Computed values

lithium praseodymium phosphide (Li₃PrP₂) [No. 164] by r2SCAN => volume 17.4 Å3/atom
As2 Co1 O10 Te2 [No. 2] by r²SCAN+U => volume 11.2 Å3/atom
ZrCoAl4 [Pmma] by r2SCAN => volume 15.7 Å3/atom
Gd₃Mg₃HgIn₂ intermetallic [No. 189] by r2SCAN => volume 25.5 Å3/atom
CaMgAg5 [I-4m2] by r2SCAN => volume 19.8 Å3/atom
CuScTe2 [P3m1] by r²SCAN+rVV10 => volume 25.6 Å3/atom
HfZrTa4 [F-43m] by r2SCAN => volume 20.1 Å3/atom
lanthanum hafnium phosphide (La₃HfP₅) [No. 193] by r2SCAN => volume 22.3 Å3/atom